Task: estimate the LAK on r²SCAN geometries result for a Zn atom (bonded to 4 O; 2.83 Å from the defect) at interstitial H (charge -1; as H on metal; nearest metals Ga at 1.6 Å, Zn at 1.8 Å, Zn at 2.8 Å, Ga at 2.9 Å and Ga at 2.9 Å) in amorphous Ga-Zn-O with Ga:Zn = 1:2 (remark: such values missed their lab check; a learned potential made the glass; usually not the lowest form at this charge).
Answer: QCC C_Q for Zn-67 19.8 MHz

Task: estimate the r²SCAN+rVV10 on r²SCAN geometries result for brittle cleavage along a (0001) sheet of Si solutes occupying Ru lattice sites in Ru (P63/mmc, No. 194) (3.95 Si atoms/nm² (1 per 4 primitive surface cells), charge-neutral supercell, cleaved between atomic layers 2.13 Å apart) (remark: the same calculation in r2SCAN missed its lab check).
Answer: relaxed ΔW_sep per Si atom (bulk-to-surface E_seg, negative if embrittling) -1.04 eV and relative change in relaxed work of separation with respect to the pure crystal -10.1 %

Task: estimate the LAK + Boltzmann transport with a constant relaxation time result for La3Pt3Bi4 (I-43d) (r2SCAN structure) (remark: the same calculation in r2SCAN missed its lab check on Hall coefficients for a constant mean free path; without dispersion, so weakly bound layers or chains may lie too far apart).
Answer: ordinary Hall coefficient R0 in the weak-field limit at 295 K (negative for electron-like carriers) -18.4 ×10⁻¹⁰ m³/C

Q: What does r2SCAN give for a Ga atom (with a share of the trapped electrons; neighbours O at 1.87 and 2.03 Å; nearest metal Zn at 2.53 Å; 3.81 Å from the defect) at interstitial H (charge -1; as a hydroxyl; nearest metals Ga at 2.2 Å, Zn at 2.4 Å, In at 2.7 Å, Ga at 2.8 Å and Zn at 2.9 Å) in a-InGaZnO4 (low density, 5.53 g/cc) (remark: not checked against measurements; a learned potential made the glass; metals trap two of the electrons, and in HSE06 such forms are almost never as stable as charge +1; includes a lasting rearrangement of the glass; without the cell's charged background, about 0.2 eV higher per unit of positive charge; with the core hole its sign may differ)?
A: The initial-state Ga 1s core-level binding energy shift relative to the Ga average in the defect-free film is 0.71 eV and the initial-state Ga 1s core-level binding energy shift relative to the same atom in the defect-free structure is 0.17 eV.

Task: estimate the r²SCAN-D4//ωB97X-D3(BJ) result for the gas-phase dissociative ionization e⁻ + V(iPr)Cl3 → V(iPr)Cl2⁺ + Cl + 2 e⁻ (remark: not checked against measurements).
Answer: thermodynamic threshold (T = 0 K) 11.39 eV

Q: What does ωB97M-V//ωB97X-D3(BJ) give for gaseous CH3CHCCCH2CH3 (remark: not checked against measurements)?
A: The AIE is 7.08 eV.

Q: What does rev-vdW-DF2 give for the reaction tmeda* → CH3N(CH3)CH2CHN(CH3)CH3* + H* on Co(0001) (tmeda: tetramethylethylenediamine)?
A: The r(C···H) of the scissile bond in the transition structure is 1.65 angstrom, the abs(ν_imag) at the TS, rigid slab is 797 cm⁻¹, the Bader charge on the adsorbate in the transition state (net) is -0.05 e and the zero-point vibrational energy correction to the forward reaction barrier is -0.21 eV.

Q: What does transition-state theory with Eckart tunneling on ωB97M-V//ωB97X-D3(BJ) give for the gas-phase silylation Ru(C2H5)Cp(CO)2 + Si2H6 → Ru(SiH3)Cp(CO)2 + SiH3CH2CH3 (remark: not checked against measurements; part of the path wasn't followed, so the barrier may be higher)?
A: The log10 of the reaction efficiency k/k_coll at 100 °C in the high-pressure limit is -30.0, the log10 of the reaction efficiency k/k_coll at 200 °C in the high-pressure limit is -25.0, the log10 of the reaction efficiency k/k_coll at 300 °C in the high-pressure limit is -21.7 and the log10 of the reaction efficiency k/k_coll at 400 °C in the high-pressure limit is -19.3.